First-principles data

crystal of ZnO grown under hydrogen at 10^0 bar, anion share 1 and a temperature of 1300 °C, with lithium doping of 10^20.2 per cm³; VASP (PBEsol) (remark: hydrogen from H2 or its compound with the anion, whichever gives it the lower chemical potential); Fermi energy at room temperature 0.0475 eV; EA − EV 0.234 eV; log10 of the compensating charge density in e/cm³ 15.42; log₁₀ solid solubility (cm⁻³) 21.48; dopant supersaturation -0.772 eV
GaN, doped with 10^15.3 cm⁻³ Mg, grown at 1090 °C with anion share 1 and 10^0 bar of hydrogen, annealed at 950 °C; our DFT code (r²SCAN) (remark: hydrogen from H2 or its compound with the anion, whichever gives it the lower chemical potential); Fermi energy at room temperature 0.282 eV; EA − EV 0.218 eV